Computed values

LaNi4Cu in P-6m2, Mn substituting for Cu, 1 in 6
functional: r²SCAN+rVV10
DOS within ~0.4 eV of EF: 0.765 states/eV per atom
spin polarisation in the vicinity of the Fermi level: -41.22 %
M_tot per cell: 10.22 μ_B
largest single-site spin moment (m_max): 3.697 μ_B

MgLa3In12 in P4/mmm
functional: r²SCAN+SOC
DOS within ~0.4 eV of EF: 0.408 states/eV per atom

InSn3 in I4/mmm, Ag substituting for In, 1 in 9
functional: LDA
DOS within ~0.4 eV of EF: 0.482 states/eV per atom

TaCo2Al in Fm-3m, Pb substituting for Al, 1 in 8
functional: GGA-PBEsol
DOS within ~0.4 eV of EF: 0.601 states/eV per atom
spin polarisation in the vicinity of the Fermi level: -18.61 %
M_tot per cell: 15.74 μ_B
largest single-site spin moment (m_max): 1.000 μ_B

La3Pd2Ni7 in C2/m, Au replacing Pd (AuPd), 1 out of 6
functional: HSE
DOS within ~0.4 eV of EF: 0.410 states/eV per atom

Ta5Ti2C7 in R-3m, Si replacing C (SiC) (site 1 of 4), x_Si = 4.76%
functional: r²SCAN
DOS within ~0.4 eV of EF: 0.291 states/eV per atom

Ba2CuO3 in Immm, N substituting for O (next to 1 Cu), 16.7% N
functional: HSE
DOS within ~0.4 eV of EF: 0.187 states/eV per atom

MgAg6Al in P4/mmm, neutral Ag-on-Al antisite defect (AgAl), 32-atom supercell
functional: GAM
DOS within ~0.4 eV of EF: 0.281 states/eV per atom